{"compound": "Ti2MoAl", "space_group": "Fm-3m", "system": "(110) surface, 6.7 Å film", "method": "DFT-PBEsol", "density of states within about 0.2 eV of the Fermi energy [states/eV per atom]": 1.122}
{"compound": "ordered PtGe0.5Si0.5", "system": "film, in (010) orientation,, slab thickness of about 12 Å, indexed in the ordered cell, Ge atoms nearest the surface replaced with Pb", "method": "DFT-PBEsol", "density of states within about 0.2 eV of the Fermi energy [states/eV per atom]": 0.425}